Computed values

Sr₂HfAlO₆ (space group No. 225) was studied in PET-OMAD-S (machine-learned potential), where its V/N equals 12.2 Å3/atom. Within PET-MAD-S 1.6 (machine-learned potential), Sr₃VAsO₈ (space group No. 160) is found to have a V/N of 14.0 Å3/atom.